{"compound": "reaction RuF* + H* → Ru* + HF* on Ru(0001)", "method": "harmonic transition-state theory on rev-vdW-DF2", "remark": "this method missed its lab check on barriers; the saddle is only one stage's, and another may be higher; DFT didn't follow the whole path", "200 °C forward rate constant per site at unit coverages, log10(k/s⁻¹)": -2.8, "300 °C forward rate constant per site at unit coverages, log10(k/s⁻¹)": 0.1, "400 °C forward rate constant per site at unit coverages, log10(k/s⁻¹)": 2.1, "log10(k_rev/s⁻¹) at 300 °C, per site at unit coverages": 12.5}
{"compound": "the reaction BH* → B* + H* on Mo(111)", "method": "harmonic transition-state theory on r2SCAN+rVV10//rev-vdW-DF2", "remark": "the same calculation in rev-vdW-DF2 missed its lab check on barriers", "log10 k_fwd (s⁻¹) at 200 °C": 8.4, "log10 k_fwd (s⁻¹) at 300 °C": 9.1, "log10 k_fwd (s⁻¹) at 400 °C": 9.6, "log10(k_rev/s⁻¹) at 300 °C, per site at unit coverages": 8.4}